First-principles data

compound  space group  case  theory  remark  result
CoFeB  Fmmm, #69  -  LDA  -  density of electronic states g(E) within roughly 0.2 eV on either side of the Fermi level 0.995 states/eV per atom; electron spin polarization in an energy window around E_F -25.12 %; maximum spin magnetic moment on a single atom 1.667 μB
Ga₄AsBi₃  Amm2, #38  -  PBE  -  density of electronic states g(E) within roughly 0.2 eV on either side of the Fermi level 0.129 states/eV per atom
Nb₃TaP₄  Pm, #6  -  AM05  -  density of electronic states g(E) within roughly 0.2 eV on either side of the Fermi level 0.704 states/eV per atom
AlInO₃  Pm3̄m, #221  -  PBE  -  density of electronic states g(E) within roughly 0.2 eV on either side of the Fermi level 0.267 states/eV per atom; polycrystalline shear modulus in the Voigt-Reuss-Hill approximation 81.54 GPa; E_Hill 212.4 GPa; elastic stiffness c11 265.6 GPa; elastic stiffness c12 136.1 GPa; elastic stiffness c44 95.11 GPa
Cu2Te  Fm-3m  at 6 GPa  PBE  doubtful  density of electronic states g(E) within roughly 0.2 eV on either side of the Fermi level 0.040 states/eV per atom
VSeTe  -  sheet  PBEsol  doubtful  density of electronic states g(E) within roughly 0.2 eV on either side of the Fermi level 0.412 states/eV per atom; electron spin polarization in an energy window around E_F -12.02 %
Fe₂VTi  P4/mmm, #123  -  LAK  doubtful  density of electronic states g(E) within roughly 0.2 eV on either side of the Fermi level 0.582 states/eV per atom; mean Fermi velocity ⟨v_F⟩ 4.162 10⁵ m/s; electron spin polarization in an energy window around E_F 20.93 %; maximum spin magnetic moment on a single atom 1.950 μB
CuO  P4/nmm, #129  -  rev-vdW-DF2  -  density of electronic states g(E) within roughly 0.2 eV on either side of the Fermi level 0.491 states/eV per atom; mean Fermi velocity ⟨v_F⟩ 4.793 10⁵ m/s